First-principles data

At the r2SCAN+rVV10 level, a gain peak (mostly the Si-H stretch of SiH bonded to four Si) in the infrared difference spectrum (after less before, reacting groups only, field normal to the surface, 20 cm-1 line width) of the step PH3(g) → PH2* + H* (at an adatom and the nearest rest atom (bare Si and bare Si)) on clean Si(111)-2×2 with adatoms (cell area 1.5 nm²) (remark: the product may have lower forms) shows a harmonic frequency of 2127 cm-1.
According to r2SCAN+rVV10, the band of the Si-O stretch of OH bonded to Si (mixed with the motion of the slab's own bonds; the higher in wavenumber of 2 such; one mode per cell) at the reacting site before the step O-H* + SiMe3Cl → O-SiMe2Cl* + CH4 on amorphous SiO₂ with 4.1 OH/nm² (cell area 1.5 nm²) (remark: such values missed their lab check in r2SCAN+rVV10; one small patch, and a learned potential made the glass) has a harmonic frequency of 964 cm-1 and a harmonic wavenumber after deuteration (H → D) of 944 cm-1.
According to PBEsol, the band of the bend of SiH bonded to Ge and two Si (2 modes per cell) at the reacting site after the step SiH4(g) → SiH3* + H* (at the two atoms of one dimer (bare Si and bare Si)) on clean Si0.75Ge0.25(001)-2×1 (cell area 2.4 nm²) (remark: the product may have lower forms) has a harmonic freq. (intensity-weighted avg.) of 580 cm-1.
According to PBEsol at r2SCAN's lattice, a pair made of substitutional C on the O site and substitutional Sn on the Hf site in m-hafnium oxide (charge +4, at a 3-fold site of O, C1 symmetry, local vibrational mode: the 2nd highest of 3) (remark: its lab check passed, but had no case like this) has a harmonic vibrational frequency of 1349 cm-1.